Task: estimate the LDA result for the MnCoGe(10-10) surface in #194 (10.4 Å thick).
Answer: work function 4.9 eV

Task: estimate the r2SCAN result for the Hf4NbC2N3(110) surface in #107 (9.0 Å thick).
Answer: work function 2.5 eV

Task: estimate the r2SCAN result for the MoPt(101) surface in #123 (6.8 Å thick).
Answer: work function 5.2 eV

Q: What does PBEsol give for a (001) film of Ru2Co3 (~13 Å thick ({110} of the parent cubic lattice), outermost Ru replaced by Ir)?
A: The work function is 5.0 eV.

Q: What does vdW-DF-cx give for the Ti3Nb(010) surface in #38 (6.3 Å thick)?
A: The work function is 2.8 eV.

Task: estimate the PBEsol result for a (001) film of YZn3 (about 10 Å thick).
Answer: work function 3.3 eV

Q: What does r2SCAN give for the NbAu2(10-10) surface in #191 (16.0 Å thick)?
A: The work function is 5.3 eV.

Task: estimate the HSE06 result for the (010) surface of Hf3Ti2TaN6 in C2/m (4.7 Å film).
Answer: work function 3.2 eV

Q: What does HSE12s give for the (010) surface of Mg4La2IrRh in Amm2 (6.2 Å film)?
A: The work function is 3.3 eV.

Q: What does HSE06 give for the Ba3In4Ge2(010) surface in #12 (4.8 Å thick)?
A: The work function is 2.6 eV.

Q: What does rev-vdW-DF2 give for a sheet of WVS4 in #51 (1-layer)?
A: The work function is 6.1 eV.

Q: What does r2SCAN+rVV10 give for the YCo2Ge2(100) surface in #139 (7.8 Å thick)?
A: The work function is 4.4 eV.

Q: What does HSEsol+SOC give for the (100) surface of TaNbPd in P4/nmm (8.2 Å film)?
A: The work function is 3.9 eV.

Q: What does HSE06 give for the LaPt3Sb(100) surface in #107 (6.2 Å thick)?
A: The work function is 3.8 eV.

Q: What does PBEsol+D3(BJ) give for the (010) surface of TeSe in P212121 (13.1 Å film)?
A: The work function is 4.7 eV.

Task: estimate the HSE06 result for a (100) film of Mg2ScSn3 (about 9 Å thick ({110} on the underlying tetragonal axes), with Cd for the outermost Mg).
Answer: work function 4.1 eV

Task: estimate the PBEsol result for the HfRh6Al5(010) surface in #65 (6.3 Å thick).
Answer: work function 4.9 eV

Q: What does PBEsol give for the (110) surface of Nb5WMn4 in P4/mmm (6.5 Å film)?
A: The work function is 4.6 eV.

Q: What does rev-vdW-DF2 give for the Sr2PdAuIn4(010) surface in #38 (4.6 Å thick)?
A: The work function is 3.5 eV.

Q: What does HSE06 give for the (101) surface of Ti4NbGa3 in I4/mcm (11.2 Å film) (remark: doubtful)?
A: The work function is 4.0 eV.

Q: What does MGGAC give for the PtAg2(10-11) surface in #164 (6.9 Å thick)?
A: The work function is 4.6 eV.

Task: estimate the r2SCAN result for a (100) film of Ta5Ga3 (about 10 Å thick, with Al for the outermost Ga).
Answer: work function 4.3 eV

Q: What does HSE06 give for a (010) film of Ca2AlSi (≈11-Å-thick layer with the outermost Ca substituted by Zr, indices in the ordered crystal's lattice basis)?
A: The work function is 4.1 eV.

Q: What does optB88-vdW give for the Ti2Ge(100) surface in #129 (11.0 Å thick)?
A: The work function is 4.0 eV.